We ran DFT (r2SCAN) on a film, in (001) orientation, of SiO$_2$ (thickness ~9 Å, Se replacing the outermost O atoms) and found that its computed smallest direct gap is 2.846 eV.